- Li4Fe3F12 (P312): r2SCAN+U density 3.60 g/cm³, energy above competing phases 9 meV/atom
- Ta2V3Be (P63/mmc): r²SCAN density 10.28 g/cm³, energy above competing phases 105 meV/atom, cohesive energy 5.68 eV/atom, states at Fermi level 1.11 per eV per atom
- Rb2Be2O3 (R-3c): r2SCAN+rVV10 density 3.65 g/cm³, energy above competing phases 29 meV/atom, cohesive energy 4.86 eV/atom
- NaCuS (P4/nmm): r²SCAN density 3.96 g/cm³, energy above competing phases 46 meV/atom, cohesive energy 3.40 eV/atom
- Ba5GeO3 (Cmcm): r²SCAN density 5.61 g/cm³, energy above competing phases 117 meV/atom, cohesive energy 4.46 eV/atom, states at Fermi level 0.24 per eV per atom
- KMgNiF6 (P42/mmc): r2SCAN+U density 3.30 g/cm³, energy above competing phases 87 meV/atom
- Gd3AuO6 (P-1): r²SCAN density 9.01 g/cm³, cohesive energy 6.16 eV/atom
- Sb2O5 (C2/c): r²SCAN density 5.23 g/cm³, energy above competing phases 112 meV/atom, cohesive energy 4.06 eV/atom; vs expt.: Sb2O5 (cubic): cohesive energy = 4.0952 eV per atom (0 K)
- YBO2Se (Cmc21): r²SCAN density 3.60 g/cm³, energy above competing phases -2 meV/atom, cohesive energy 6.42 eV/atom
- NaCa3NbN4 (P-1), spin-unpolarized: PBE density 3.31 g/cm³, cohesive energy 4.85 eV/atom
- VRe6B3 (P63mc): r²SCAN density 16.99 g/cm³, energy above competing phases 11 meV/atom, cohesive energy 7.20 eV/atom, states at Fermi level 0.52 per eV per atom
- PaOF3 (Cm): r2SCAN+rVV10 density 7.68 g/cm³, cohesive energy 6.49 eV/atom